DFT results

Within MACE-MPA-0 (machine-learned potential), HfZr3N4O2 (No. 38) is found to have an atomic volume of 18.0 Å³ per atom.

C15 NbCo2 (Fd-3m) was studied in LDA, where its electronic DOS in a window of about ±0.4 eV centered on the Fermi energy equals 1.549 states/eV per atom.

Within r2SCAN, Li replacing Bi in rhombohedral Ba2BiTaO6 (on 1 of 4 sublattice sites) (remark: doubtful: the moment doesn't fit the electron count, so bands are partly filled on this k-mesh) is found to have a cell spin magnetic moment of 1 μB and a largest local spin magnetic moment μ_spin of 0.059 μB.

Within r2SCAN, Ta replacing Nb in Z-phase NbCrN (on 1 of 8 sublattice sites) is found to have an electronic DOS in a window of about ±0.4 eV centered on the Fermi energy of 0.365 states/eV per atom.

Within r2SCAN, the (10-11) surface of IrRh2In4 (R-3m) (7.7 Å film) is found to have a workfunction of 4.11 eV.

Within PBEsol, a neutral native vanadium interstitial in MgMnVP2O8F2 (No. 2) (relative to the pure elements, supercell of 30 atoms) is found to have an E_form of -0.62 eV.

A (11-20)-cut slab of HgAsP (~9 Å thick, indexed on the ordered crystal's axes) was studied in HSE12s (remark: doubtful: this k-mesh is coarse for a metal), where its electron affinity equals 4.49 eV.

A (110) slab of InGaAsSb (No. 99) (8.1 Å thick layer) was studied in HSE06, where its electronic DOS in a window of about ±0.2 eV centered on the Fermi energy equals 0.118 states/eV per atom.

Within BEEF-vdW, Cd3HgZn4Te8 (No. 160) is found to have a calculated largest spacing between adjacent energy levels near the Fermi level of 0.384 eV and a calculated energy of the lowest unoccupied state relative to the highest occupied state of 0.384 eV.

A (101) film of Sc2ZrGa2 (about 12 Å thick (on the ordered crystal's own axes), with In for the outermost Ga) was studied in r2SCAN, where its workfunction equals 3.47 eV.

Within r2SCAN, Ga replacing Pt (next to 4 Al and 8 Pt) in ScPt6Al (No. 123) (on 1 of 24 sublattice sites) is found to have an energy of substitution of -1.04 eV.

In5N2As2Sb (No. 160) was studied in r2SCAN, where its formation energy from the elements equals 0.03 eV per atom.

CaPdSeO6 (No. 149) was studied in HISS, where its calculated minimum vertical band gap equals 4.488 eV and its hole effective mass (harmonic mean over directions) equals 2.664 m_e.

Within r2SCAN, the (100) surface of Ba3Al2Sn2 (Immm) (4.6 Å film) is found to have a mean nearest-neighbour (NN) spacing of 2.989 Å, a film thickness t from the outermost nuclear positions of 2.708 Å and a minimum distance between any two atoms of 2.496 Å.

Within SOGGA, a (11-20) slab of rhombohedral NdOF (No. 166) (3.9 Å thick layer) (remark: doubtful: it includes the strain energy of another functional's geometry) is found to have a surface energy of 0.77 J m-2.

Neutral Zr on the Y site in Y2Zr2N3 (No. 2) (relative to the pure elements, supercell of 35 atoms) was studied in HSE06 (remark: doubtful: it includes the strain energy of another functional's geometry), where its E_form equals 0.04 eV.

Within r²SCAN+D3(BJ), an ultrathin sheet of Nb7S12 (No. 12) (1 layer thick) is found to have a workfunction of 6.13 eV.

A (110) slab of Ti4Fe5Al (No. 123) (6.2 Å thick layer) was studied in PBEsol, where its workfunction equals 4.64 eV.

MgTi2C (No. 166) was studied in PBEsol, where its formation energy from the elements equals -0.53 eV per atom.

A neutral Ba monovacancy (18-fold site) in Ba3Au9Sn2 (No. 12) (relative to the pure elements, supercell of 28 atoms) was studied in r2SCAN, where its E_form equals 3.84 eV.

Within HSE06, a neutral N interstitial in SrIr4Zn8 (C2/m) (26-atom cell) is found to have an electronic DOS in a window of about ±0.4 eV centered on the Fermi energy of 0.287 states/eV per atom.

A (0001) slab of Cu3Si (No. 194) (10.2 Å thick layer) was studied in r²SCAN+D4, where its calculated bandgap equals 0.00 eV.

A (010) slab of Ba3In2Bi4 (No. 12) (4.9 Å thick layer) was studied in r2SCAN, where its ionisation energy equals 3.03 eV.

Ca3V2O8 (No. 166) was studied in PBEsol, where its median optical transition energy E_med equals 7.047 eV.

Y2Sc2GeBiTe2 (No. 10) was studied in r2SCAN, where its calculated bandgap equals 0.00 eV.

Within PBEsol, a neutral Mo vacancy in Mo3N2 (C2/c) (30-atom cell, Mo-rich) is found to have an E_form of 0.68 eV.

A (010) slab of ordered Mg0.25Cd0.75Te (No. 8) (9.2 Å thick layer) was studied in HSE06, where its calculated minimum vertical band gap equals 2.637 eV.

Al6PAs5 (No. 5) was studied in PBEsol, where its softest optical mode frequency at q = 0 (negative if unstable) equals 91.91 cm-1.

A (100) slab of ordered Ga0.2Al0.8N (No. 82) (13.9 Å thick layer) was studied in rev-vdW-DF2, where its ionisation energy equals 5.91 eV.

Within r2SCAN, a neutral H vacancy in Ca5Ge3H (I4/mcm) (36-atom cell) is found to have an average nearest-neighbor outward relaxation at the defect site of 0.190 Å and a maximum displacement of a host atom from its unrelaxed position of 0.193 Å.

Li replacing Zn in PdCuZnAl (No. 99) (on 1 of 8 sublattice sites) was studied in r²SCAN+SOC, where its electronic DOS in a window of about ±0.4 eV centered on the Fermi energy equals 0.265 states/eV per atom.

tetragonal perovskite PbTiO3 was studied in mBJ, where its threshold energy for strong absorption (10 per micrometer) equals 3.940 eV, its reflectivity at 589 nm equals 16.24 %, its refractive index n (λ = 589 nm) equals 2.350, its optical constant k at λ = 589 nm equals 0.000, its refractive index n (λ = 193 nm) equals 2.650 and its optical constant k at λ = 193 nm equals 1.337. As measured, it has a refractive index of 2.75 (tetragonal, at 589 nm).